Simulation summary

When In$_{2}$BAsSb$_{2}$ (No. 119) is calculated with PBEsol, the E$_{f}$ is 0.22 eV/atom. When RuCu$_{2}$Al (No. 164) is calculated with PET-MAD-S 1.6 (machine-learned potential), the E$_{f}$ is 0.10 eV/atom. When Hf$_{2}$Li (No. 139) is calculated with r²SCAN, the E$_{f}$ is 0.17 eV/atom. We ran PBE on LiCu$_{2}$P$_{2}$ (No. 139) and found that its E$_{f}$ is -0.33 eV/atom. We ran PW91 on GePdSi (No. 129) (remark: doubtful: it includes the strain energy of another functional's geometry) and found that its E$_{f}$ is 0.08 eV/atom. When Cu2Ge (P4/nmm) is calculated with PBE, the E$_{f}$ is 0.05 eV/atom. We ran PBEsol on Zr$_{2}$Si (No. 140) and found that its E$_{f}$ is -0.85 eV/atom. In the lab, Zr2Si (I4/mcm) shows a formation enthalpy of -50 kcal/mol (CuAl2 type, 298 K). When MgZn$_{2}$Se$_{2}$Te (No. 156) is calculated with PET-OMAD-S (machine-learned potential), the E$_{f}$ is -0.73 eV/atom. We ran PET-OMat-S (machine-learned potential) on Al$_{3}$NP$_{2}$ (No. 44) and found that its E$_{f}$ is -0.74 eV/atom. When In$_{2}$AlAs$_{2}$Sb (No. 119) is calculated with MACE-MPA-0 (machine-learned potential), the E$_{f}$ is -0.24 eV/atom. When InBNSb (R3m) is calculated with PBEsol, the E$_{f}$ is 0.08 eV/atom. We ran SevenNet-0 (machine-learned potential) on TiIrAl2 (I-4m2) and found that its E$_{f}$ is -0.77 eV/atom. We ran r²SCAN on ordered Ga$_{0.25}$Al$_{0.75}$As (No. 215) (remark: doubtful: it includes the strain energy of another functional's geometry) and found that its E$_{f}$ is -0.59 eV/atom. We ran PBEsol on Ca2BeN2 (I4/mmm) and found that its E$_{f}$ is -1.07 eV/atom. We ran MACE-MPA-0 (machine-learned potential) on PbTiS$_{3}$ (No. 99) and found that its E$_{f}$ is -0.88 eV/atom. We ran PBEsol on Sc$_{4}$Ag$_{3}$Rh (No. 229) and found that its E$_{f}$ is -0.44 eV/atom.